Within WC, HgNa₂O₂ (I4/mmm) (+0.8% biaxial strain in the (001) plane) (remark: doubtful) is found to have a hole effective mass mh* harmonically averaged over directions of 1.917 m_e.
Within GGA-PBE, Ge₄SSe₃ (Pm) (-0.5% uniaxial strain along [010]) (remark: doubtful) is found to have a hole effective mass mh* harmonically averaged over directions of 0.602 m_e.
Within GGA-PBE, KCsI₂ (P3̄m1) is found to have a hole effective mass mh* harmonically averaged over directions of 1.248 m_e, a G_VRH of 4.42 GPa, an isotropic Young's modulus in the Voigt–Reuss–Hill (VRH) scheme of 11.42 GPa, a stiffness matrix element C11 of 13.09 GPa and a stiffness matrix element C12 of 6.95 GPa.
Within r2SCAN meta-GGA, GeFCl (P4/nmm) (remark: doubtful) is found to have a hole effective mass mh* harmonically averaged over directions of 0.786 m_e.
Within GGA-PBEsol, TiSiC₂ (P3m1) (+1% biaxial strain in the (0001) plane) (remark: doubtful) is found to have a hole effective mass mh* harmonically averaged over directions of 1.439 m_e.
Within GGA-PBE, Cd₄SSe₂Te (Pm) (-0.75% uniaxial strain along [010]) (remark: doubtful: the gap is so narrow that the bands may be inverted) is found to have a hole effective mass mh* harmonically averaged over directions of 0.126 m_e.
ilmenite zinc metastannate (+1% biaxial strain in the (0001) plane) was studied in GGA-PBEsol, where its hole effective mass mh* harmonically averaged over directions equals 2.913 m_e, its strain energy equals 2.343 meV/atom and its average in-plane stress (σxx + σyy)/2 (tensile > 0) equals 3.449 GPa.
Within RPBE, TiZrO4 (Pc) (remark: doubtful) is found to have a hole effective mass mh* harmonically averaged over directions of 2.886 m_e.
Zr₂TiSiO₈ (I4̄) was studied in DFT-LDA, where its hole effective mass mh* harmonically averaged over directions equals 2.250 m_e.
Within rev-vdW-DF2, PbGe₃Se₄ (Pm) (+3% biaxial strain in the (001) plane) is found to have a hole effective mass mh* harmonically averaged over directions of 0.950 m_e, a strain energy of 10.40 meV/atom and an average in-plane stress (σxx + σyy)/2 (tensile > 0) of 2.148 GPa.
La₂MgO₄ (I4/mmm) was studied in r2SCAN+rVV10, where its hole effective mass mh* harmonically averaged over directions equals 1.794 m_e.
ScAlO₃ (scandium aluminate) (Imma) was studied in mBJ, where its hole effective mass mh* harmonically averaged over directions equals 1.642 m_e.